Simulation summary

orthorhombic LiZn2BO4 (Pmc21) | an optimally tuned hybrid (PBE-based) | SR exact-exchange weight from optimal tuning 31.7 % | spread Ω of the Wannier function used in the optimal tuning 0.91 Å²
SrZnSnSe4 (Ama2) | an optimally tuned hybrid (PBE-based) | SR exact-exchange weight from optimal tuning 34.3 % | spread Ω of the Wannier function used in the optimal tuning 2.44 Å²
triclinic K2TlAs5S9 (P1) | an optimally tuned hybrid (PBE-based) | SR exact-exchange weight from optimal tuning 31.2 % | spread Ω of the Wannier function used in the optimal tuning 2.16 Å²
Sb3AsO6 (R-3m) | an optimally tuned hybrid (PBE-based) | SR exact-exchange weight from optimal tuning 38.7 % | spread Ω of the Wannier function used in the optimal tuning 3.27 Å²
monoclinic PdSeO3 (C2/m) | an optimally tuned hybrid (PBE-based) | SR exact-exchange weight from optimal tuning 24.2 % | spread Ω of the Wannier function used in the optimal tuning 0.96 Å²
trigonal ZnRe2O8 (P-3m1) | an optimally tuned hybrid (PBE-based) | SR exact-exchange weight from optimal tuning 24.5 % | spread Ω of the Wannier function used in the optimal tuning 1.07 Å²
hexagonal AcMgGeH (P-6m2) | an optimally tuned hybrid (PBE-based) | SR exact-exchange weight from optimal tuning 16.0 % | spread Ω of the Wannier function used in the optimal tuning 5.57 Å²
Tl4SrV2O8 (I41/a) | an optimally tuned hybrid (PBE-based) | SR exact-exchange weight from optimal tuning 19.5 % | spread Ω of the Wannier function used in the optimal tuning 4.46 Å²